Calculated properties

DLPNO-CCSD(T)/CBS//B3LYP-D4 plus ωB97M-V/SMD solvation gives the HCl + SiH(SiH<sub>3</sub>)<sub>3</sub> reaction yielding SiHCl(SiH<sub>3</sub>)<sub>2</sub> + SiH<sub>4</sub> in water (non-ionized species at 1 mol·L⁻¹ in pure water, solvent not modeled explicitly) (remark: checked against only a few measurements) a reaction free energy at 25 °C of -71.3 kJ mol⁻¹.